1. Sr3Ag2Sn2 [Pbcm]: r²SCAN nearest-neighbour Ag–Sn distance 2.84 angstrom, nearest-neighbour Sr–Ag distance 3.25 angstrom, nearest-neighbour Sr–Sn distance 3.34 angstrom
2. Y-Ni-Cu compound Y2Ni15Cu2 [R-3m]: r²SCAN smallest nickel–nickel separation d_min 2.35 angstrom, smallest copper–copper separation d_min 2.36 angstrom, nearest-neighbour Y–Cu distance 2.91 angstrom